Computed values

a free-standing (101) film of 8 cation layers cut from monoclinic (P21/c) ZrO2, with 3 H2O taken up on each face per 42 Å² cell by r²SCAN+rVV10 (remark: this method missed its lab check) → surface energy σ (mean of both faces, relative to the crystal and free H2O at 0 K) 0.07 J/m², reaction energy per H2O taken up by the bare film (negative if exothermic) -1.610 eV
amorphous mixed oxide of indium, gallium and zinc in the atomic proportions 2:1:3, O atom (bonded to 4 Zn; to 1 In and 4 Zn without the defect; 2.83 Å from the defect) at interstitial H (charge -1; as a hydroxyl; nearest metals Ga at 2.3 Å, In at 2.7 Å, Zn at 2.7 Å, In at 2.9 Å and In at 3.0 Å) by r2SCAN meta-GGA (remark: such values missed their lab check; a learned potential made the glass; the structure isn't a minimum in HSE06; it may ionize in a larger cell; metals trap two of the electrons, and in HSE06 such forms are almost never as stable as charge +1; the sign means little, as η is near 1) → ¹⁷O quadrupole coupling constant (C_Q) -1.79 MHz, EFG asymmetry parameter η 0.93
tetragonal CuAl2 (I4/mcm), sulfur atoms randomly occupying aluminum lattice sites, 2.9 defects per 100 lattice sites, i.e. 4% of the Al sublattice by r²SCAN on PBEsol geometries (remark: many defects may have changed form on relaxing) → density of states at the Fermi level 0.30 states/(eV atom)
hydroxylated α-Al2O3(0001), with 15.3 bridging OH per nm², band of the O-H stretch of weakly hydrogen-bonded OH bonded to two Al (the lower in wavenumber of 2 such; one mode per cell) at the reacting site after the step O-SiMe3* + Al2Me6 → O-Al2Me5* + SiMe4 (earlier: SiMe3(NMe2) binds at O-H and loses NMe2 as HNMe2), 1.4 nm² cell by r²SCAN+rVV10 (remark: such values missed their lab check in r2SCAN+rVV10; the product may have lower forms) → harmonic vibrational frequency 3786 cm^-1, harmonic vibrational frequency upon H-to-D isotopic substitution 2757 cm^-1
clean Pd(111), O atom (in C6H5CoO; bonded to C) of the adsorbed product of the step CoCp(CO)2 → Co(C5H5)(CO)* + CO*, coverage = 0.95/nm2 by RPBE ΔSCF on r²SCAN+rVV10 geometries (remark: not checked against measurements; may be in another magnetic state; the product may have lower forms) → ΔEB(O 1s) + Φ(adsorbate-free surface), relative to gaseous (C5H5)Co(CO)2, O bonded to C -2.69 eV
ZnO, vacancy–Ag complex (Va_Zn–Ag_Zn), spin magnetic moments of 2 and 1 μB in charge states +1 and 0, respectively by HISS (remark: the spin is unsure; a lower electronic state was found; such values missed their lab check) → PL band width W(0 K) for electron capture by the +1 state 0.45 eV
cubic OsAl (Pm-3m), Ir diffusion via vacancies, on the Os sublattice, in a pair with one Os vacancy by r2SCAN meta-GGA (remark: not checked against measurements) → solute–vacancy binding energy (positive = attractive) 0.09 eV
amorphous oxide of In and Zn in the atomic ratio 2:1, O atom (bonded to 3 In and 1 Zn at 2.10 to 2.23 Å), quenched, defect-free, sample ID 3 by r2SCAN meta-GGA (remark: such values missed their lab check; a learned potential made the glass) → ¹⁷O quadrupole coupling constant (C_Q) -2.15 MHz, EFG asymmetry parameter η 0.47